DFT results

tetragonal Ba₂InNbO₆ (barium indium niobium oxide) [P4/mmm] by r2SCAN meta-GGA -> energy above hull (E_hull) 64 meV atom⁻¹, atomization energy per atom 5.84 eV per atom, ρ 6.64 g/cm3
SrYAuSe3 [Cmcm] by r2SCAN+rVV10 -> elastic stiffness constant C11 114 GPa, elastic stiffness constant C12 40.5 GPa, elastic stiffness constant C13 26.1 GPa, elastic stiffness constant C22 84.7 GPa, elastic stiffness constant C23 34.6 GPa, elastic stiffness constant C33 95.6 GPa
RbCeVO5 [C2/c] by r2SCAN meta-GGA -> splitting of the top two valence bands 0.30 eV
orthorhombic Sr₅Ge₂Sb₂ [Cmce] by r2SCAN+rVV10 -> calculated E_gap 0.19 eV
monoclinic BaSrPdO₃ (barium strontium palladium oxide) [C2/m] by r2SCAN meta-GGA -> B0 102 GPa
tetragonal EuFe₂Si₂ (europium iron silicide) [I4/mmm] by r2SCAN meta-GGA -> B0 91 GPa
orthorhombic Au-Zn-Al compound Au₂Zn₃Al [Cmcm] by r2SCAN meta-GGA -> plasma frequency ωp 5.31 eV, Fermi-surface rms average of vF 9.66 ×10⁵ m/s, product of resistivity and mean free path 17.9 ×10⁻¹⁶ Ω m², ωp,min 3.88 eV, ωp,max 7.38 eV, product of bulk resistivity and mean free path (ρ0λ) along the optimal axis 9.82 ×10⁻¹⁶ Ω m²
monoclinic RbSbO₂ [C2/c] by r2SCAN meta-GGA -> shear modulus of elasticity 15.2 GPa, tensile modulus 38.5 GPa, Poisson's ratio σ 0.27, ρ 4.71 g/cm3, B 21.0 GPa, universal anisotropy index A^U 3.9
Hf3NiRhPdAl3 [P-6] by r2SCAN meta-GGA -> cell volume per atom 16.5 A^3/atom
monoclinic Cs₂YbF₅ (cesium ytterbium fluoride) [C2/m] by r2SCAN meta-GGA -> heat of formation -3.57 eV per atom
BaAg2CrS4 [I-42m] by r2SCAN meta-GGA -> average partial charge on silver by Bader partitioning 0.43 e, average partial charge on barium by Bader partitioning 1.53 e, average partial charge on chromium by Bader partitioning 1.39 e, average partial charge on sulfur by Bader partitioning -0.94 e
tetragonal La₂TlGe₂ (lanthanum thallium germanide) [P4/mbm] by r2SCAN meta-GGA -> average partial charge on lanthanum by Bader partitioning 1.44 e, average partial charge on thallium by Bader partitioning -0.55 e, average partial charge on germanium by Bader partitioning -1.16 e
tetragonal Sc₂CoAl₄Si₂ (scandium cobalt aluminum silicide) [I4/mmm] by r2SCAN meta-GGA -> Vzz at the Si nucleus -0.33 ×10²¹ V/m², ηQ(Si) 0.00
L21 Ni₂CuSn by r2SCAN meta-GGA -> ρ 9.61 g/cm3
UTe4Br5 [P-1] by r2SCAN+rVV10 -> number of electrons in occupied 6d states per U atom 2.2, number of electrons in occupied 5f states per U atom 2.8, occupied U 5f band centre relative to the VBM -0.73 eV, number of electrons in occupied 5s states per Te atom 1.9, occupied Te 5s band centre relative to the VBM -10.92 eV, number of electrons in occupied 5p states per Te atom 3.9
Sr3BiAlO6 [P21/c] by r2SCAN meta-GGA -> electron effective mass 1.10 m_0
triclinic C₉H₉NO₂S [P1̄] by r2SCAN+rVV10 shifted to the HSE06 gap -> threshold energy for direct absorption of 1 per micrometer 5.29 eV, calculated absorption onset relative to the band gap 0.06 eV, threshold energy for direct absorption of 10 per micrometer 5.33 eV, optical absorption coefficient for vertical transitions at a wavelength of 589 nm 0.00 per μm, ideal PCE at 0.5 μm absorber thickness (direct transitions only) 0.0 %
tetragonal MgWO₄ (magnesium tungsten oxide) [I4₁/amd] by HSE06 hybrid DFT -> calculated E_gap 6.07 eV; vs experimental value: MgWO4 (wolframite, P2/c): band gap = 4.06 eV (direct, optical absorption)
VW6Mo5 [Immm] by r2SCAN meta-GGA -> ε′(633 nm) 0.99, ε2 at 633 nm 25
monoclinic La₄RhPTe₂ [P2/m] by r2SCAN+rVV10 -> average Bader volume of La 23.5 Å3, average Bader volume of Rh 33.1 Å3, average Bader volume of P 32.8 Å3, average Bader volume of Te 42.0 Å3
tetragonal Sc₂Cu₄As₅ (scandium copper arsenide) [I4/mmm] by r2SCAN meta-GGA -> colour parameter L* 75, a* coordinate in CIELAB color space 6, b* 3, C* (CIELAB color) 7
monoclinic Fe-Co-Rh compound Fe₄CoRh [C2/m] by r2SCAN meta-GGA -> plasma frequency ωp 5.76 eV, Fermi-surface rms average of vF 5.71 ×10⁵ m/s, product of resistivity and mean free path 10.9 ×10⁻¹⁶ Ω m², ωp,min 5.46 eV, ωp,max 5.96 eV, product of bulk resistivity and mean free path (ρ0λ) along the optimal axis 9.89 ×10⁻¹⁶ Ω m²
NaPb2ScO6 [R3] by r2SCAN meta-GGA -> heat of formation -1.81 eV per atom
MgFeSn4 [I4/mcm] by r2SCAN meta-GGA -> g(EF) 0.26 per eV per atom